r2SCAN predicts that BaNb2Co2As4 (space group Imma) has a density of 6.11 g/cm³, an energy above competing phases of 73 meV/atom, a cohesive energy of 4.61 eV/atom and a states at Fermi level of 0.43 per eV per atom. r²SCAN+DMFT at 600 K with a fixed double counting, paramagnetic predicts that the Ti-Ta-Fe compound TiTaFe$_2$ (space group Fm-3m) (double counting: fixed, bands: r2scan, kelvin: 600) has a paramagnet's gap by DMFT of 0.0 eV and a paramagnet's largest lasting local moment along one axis by DMFT of 0.40 μB. r2SCAN predicts that Sc$_2$FeRh$_4$SiB$_2$ (space group P4/mbm) (remark: the magnetic order is undecided) has a largest atomic moment of 0.57 μB, a magnetisation of 0.02 T, a size of the spin polarisation at Fermi level of 4 % and a lead of parallel spins over the best other order of 2 meV per magnetic atom. r2SCAN predicts that Sr2Ca3O5 (space group C2/m) has a calculated least direct gap of 4.17 eV. r2SCAN predicts that the Co-Ir-Sn compound Co$_2$IrSn (space group P-3) (remark: the magnetic order is undecided) has a largest atomic moment of 2.00 μB, a magnetisation of 0.75 T, a size of the spin polarisation at Fermi level of 35 % and a lead of parallel spins over the best other order of 0.0 meV per magnetic atom. r²SCAN+U+rVV10 predicts that Li$_9$ZnFe$_{10}$Se$_{12}$S$_8$ (space group I-4) has a density of 3.62 g/cm³. r2SCAN gives MgBe2H6 (space group C2/c) a density of 0.99 g/cm³ and a cohesive energy of 2.73 eV/atom. r2SCAN gives the Ca-Al-Sn compound CaAlSn$_5$ (space group R-3m) a formation energy of -0.19 eV/atom. r²SCAN+U gives V$_2$SiO$_4$ (space group Imma) a shear modulus of 94 GPa and a Young's modulus of 242 GPa. r²SCAN+U predicts that Ti$_6$VTc$_3$O$_{20}$ (titanium vanadium technetium oxide) (space group I4$_1$md) has a lead of the best altermagnetic order over the best other of 2.9 meV per magnetic atom, a mean altermagnetic splitting of 0.064 eV and a largest altermagnetic splitting of 0.47 eV. r2SCAN gives C15 PrPt$_2$ (remark: 4f moments left out) a magnetic moment of 0.00 μB/atom. r2SCAN predicts that Pb$_2$Fe$_2$O$_5$ (lead iron oxide) (space group Pbcn) has a magnetic moment of 0.00 μB/atom.